First-principles data

Within HSE06, the (0001) surface of Y2(SO4)3 in R-3c (ending in Y over 3 O, from the bulk band edges) is found to have an ionization energy of 8.39 eV. Within r2SCAN+rVV10, the (001) surface of cotunnite (PbCl2) in Pnma (ending in Cl over Pb, from the bulk band edges) is found to have an ionization energy of 6.99 eV. Within r2SCAN+rVV10, the (100) surface of orthorhombic cadmium zinc selenide (Cd2ZnSe3) in Imm2 (Cd2ZnSe3-terminated, with Cd2ZnSe3 beneath, from the bulk band edges) is found to have an ionization energy of 5.93 eV. The (101) surface of tetragonal barium strontium hafnium oxide (BaSrHf2O6) in I-42m (terminated by a half layer of BaO, with O beneath, from the bulk band edges) was studied in HSE06, where its ionization energy equals 6.92 eV.